Bis(ethylcyclopentadienyl)ruthenium adsorbed on a full inhibitor layer of hexamethyldisilazane (bound by SiMe3(NHSiMe3) + H* → SiC3H9* + SiC3H11N; 0.7 per nm²) on amorphous SiO2 with a methylated surface, used as a model of SiOCH, having 2.8 Si-CH3 and 1.4 OH per square nanometer (surface cell area 1.45 nm²) was studied in transition-state theory on ωB97M-V//r2SCAN+rVV10 (remark: not checked against measurements; one patch of a glass that a learned potential made; the slab may have a lower form; with estimated vibrations), where its activation energy for molecular desorption from the Arrhenius equation at 250 °C equals 0.72 eV, its 150 °C rate constant for desorption as the intact molecule, as log10(k/s⁻¹) equals 9.6, its 250 °C rate constant for desorption as the intact molecule, as log10(k/s⁻¹) equals 11.3 and its 350 °C rate constant for desorption as the intact molecule, as log10(k/s⁻¹) equals 12.4.

Within rev-vdW-DF2, an ordered monolayer of the thiol C6H6S (R-SH → RS* + H*, R = phenyl, H* on a surface anion) on bare α-Al2O3(0001) (2.56 molecules per nm², 1 per cell) is found to have an average number of bonds to the surface of 2 per molecule, a S(molecule)–Al(surface) bond length of 2.30 Å and a C(molecule)–Al(surface) bond length of 2.38 Å.

Within HSE06 on r2SCAN geometries, an O atom (bonded to 2 Ga and 2 Zn at 1.89 to 2.30 Å) in amorphous InGaZnO4 (cooled at 3 K/ps) (defect-free, quenched sample 5) (remark: such values missed their lab check; a learned potential made the glass) is found to have a ¹⁷O quadrupole coupling constant (C_Q) of 3.50 MHz.

Within r2SCAN meta-GGA, TaNiGe (space group Pnma) (axes b < a < c) is found to have a length of lattice vector a of 6.263 Å, a b-axis lattice constant of 3.744 Å and a lattice parameter c of 7.153 Å.

Within transition-state theory on r2SCAN+rVV10, the reaction Ge-O + HF → Ge-F + H-O of one molecule with one Ge-O bond in GeO2 (amorphous) (for cleavage of one 1.73 Å bond selected for a low transition-state energy, where the attacked Ge has 4 O neighbors and the departing O has 2 Ge neighbors, with an Ge–O–Ge angle of 130°) (remark: not checked against measurements; a learned potential made the glass; other bonds change too; may be several orders of magnitude too high; rough, as the saddle's unstable mode wasn't resolved; the attacked bond doesn't fully break; no tunnelling or back reaction) is found to have a log10 of the rate constant in s⁻¹ from the pre-reaction complex at 25 °C of 6.3 and a log10 of the number of reactions per bond per second at 25 °C when equilibrated with the gas at 1 bar of 6.3.

Within transition-state theory on optB88-vdW//r2SCAN+rVV10, the reaction MoCl5 → MoCl4* + Cl* at a full inhibitor layer of HCOOH (bound by HCOOH → CHO2* + ½ H2; 7.2 per nm²), less one molecule per cell, on Mo (110), bare (A = 1.54 nm², P = 10 Pa) (remark: not checked against measurements; a product has no bond to the surface, and might desorb; from a constrained structure, not a true saddle; the inhibitors move aside, over an unknown barrier; the product can fall back, so it assumes a further step that takes 1 s; with estimated vibrations) is found to have a base-10 logarithm of the per-site net rate in s⁻¹ at 250 °C, assuming no competing reactions of -5.4, a base-10 logarithm of the per-site net rate in s⁻¹ at 400 °C, assuming no competing reactions of -4.2 and a base-10 logarithm of the per-site net rate in s⁻¹ at 550 °C, assuming no competing reactions of -4.4.

Within r2SCAN+rVV10, the reaction B2H6(g) → BH3* + BH3(g) (dissociative adsorption) at the two atoms of one dimer (bare Ge and bare Ge) on otherwise H-covered Si(001)-2×1 (2.36 nm² cell) (remark: this method missed its lab check on barriers; the products lie above the transition state; the saddle covers only part of the step) is found to have an activation energy from the adsorbed state of 0.42 eV, a saddle-point energy relative to the separated reactants of 0.09 eV and a ΔE‡_overall, largest rise from any state to a subsequent one, desorption step included of 0.83 eV.

Within ωB97X-D3(BJ), the transition state of the gas-phase addition MoO2I2 + NH3 → Mo(NH2O)(OH)I2 (triplet path, step 1 of 2) is found to have a H–N separation for the bond that undergoes scission in the reaction of 1.01 Å, a MBO of the H–N bond that breaks in the reaction of 0.97, a H-O bond distance (bond that forms during the reaction) of 2.15 Å, a Mayer bond index of the H-O bond that the reaction creates of 0.00, a N-O bond distance (bond that forms during the reaction) of 4.14 Å and a Mayer bond index of the N-O bond that the reaction creates of 0.00.

Within PBEsol on HSE06 geometries, Sb on Si's site next to interstitial C in diamond cubic Si (space group Fd-3m) (charge +2, spin 1/2, about Cs symmetry, nucleus: C with 3 Si at 1.77 to 1.85 Å, part of the defect and with the most spin) (remark: another electronic state than HSE06's) is found to have an isotropic HFCC for ¹³C of 10.1 MHz, a b(¹³C) (where A∥ = a + 2b) of 11.7 MHz and a N↑ − N↓ in the atom's Voronoi cell of 0.134 electrons.

CH3C(C)CHCCH3* + O* → CH3C(C)CHCCH2* + OH* on Ru(0001) was studied in harmonic transition-state theory on rev-vdW-DF2 (remark: this method missed its lab check on barriers), where its log10 of the site-normalized forward rate constant in s⁻¹ at unit coverages, 200 °C equals -0.5, its log10 of the site-normalized forward rate constant in s⁻¹ at unit coverages, 300 °C equals 1.9, its log10 of the site-normalized forward rate constant in s⁻¹ at unit coverages, 400 °C equals 3.6 and its log10(k_rev/s⁻¹) at 300 °C, per site at unit coverages equals 5.3.

Within ωB97M-V//r2SCAN+rVV10, HCl adsorbed on AlN(0001), with NH2 on three in four of the top Al atoms and NH3 on the rest (coverage 1.00 per nm², intact) (remark: not checked against measurements; the slab has an unscreened polarization field; at best metastable, as a reacted form is lower in r2SCAN+rVV10) is found to have a ΔE_ads (negative means binding) of -0.16 eV.

A Ga vacancy in GaAs (charge 0, spin 3/2, about C3v symmetry, nucleus: Ga with 4 As at 2.45 to 2.47 Å, 2.46 Å from the atom with the most spin, mean of 3 alike) was studied in r2SCAN on HSE06 geometries (remark: the isotropic part lacks core polarization; in a test radical the isotropic part was over 25% off the all-electron value), where its A_iso(⁶⁹Ga) equals -10.4 MHz and its b(⁶⁹Ga) (axial hf term, A∥ = a + 2b) equals 2.06 MHz.

Mg on the Si site in 4H-SiC (Si(k) site, total magnetization 2 μ_B (q = 0) and 1 μ_B (q = -1)) was studied in DD-r2SCAN (remark: the carrier changes its orbital on the way; from an extrapolated curve; such barriers missed their lab check, and real ones can be far lower), where its classical hole capture barrier at charge -1 from the configuration coordinate diagram equals 0.30 eV.

dissociation of adsorbed MoOBr3 into MoBr3* and O* on Si-terminated t-MoSi2(112) (tetragonal) was studied in harmonic transition-state theory on r2SCAN+rVV10//rev-vdW-DF2 (remark: the same calculation in rev-vdW-DF2 missed its lab check on barriers; the saddle has no imaginary mode on a rigid slab; the saddle is mainly another motion than the bond's breaking; further bonds break past the saddle), where its log10 kf(200 °C) in s⁻¹ equals 10.7, its log10 kf(300 °C) in s⁻¹ equals 11.0, its log10 kf(400 °C) in s⁻¹ equals 11.2 and its log10(k_rev/s⁻¹) at 300 °C, per site at unit coverages equals 4.5.

a near-interface B_Si defect on a Si DB site (three N neighbors) in the SiO2/Si3N4 stack (d_int = 6.8 Å (in a-Si3N4, from interface #1)) was studied in r2SCAN meta-GGA (remark: one site in one model; the same calculation in HSE06 missed its lab check), where its ε(0/-2) − E_VBM, a-Si3N4 equals 2.34 eV.

anatase TiO2 with 1 Ca for Ti and 2 Ta for Ti in 8 formula units (lowest arrangement found, stress-free, space group P1, the ideal anatase cell's axes a ≤ b) was studied in DFT (PBEsol) (remark: the same calculation in r2SCAN+rVV10 missed its lab check; the cell is polar, so this may be a frozen ferroelectric's response), where its soft-mode frequency along the a axis equals 238 cm^-1, its soft-mode wavenumber along b equals 157 cm^-1, its soft phonon frequency for polarization along c equals 266 cm^-1, its soft-mode fraction of the ionic dielectric constant along a equals 0.34, its fractional soft-mode contribution to ε_ion along b equals 0.11 and its soft-mode fraction of the ionic dielectric constant along c equals 0.12.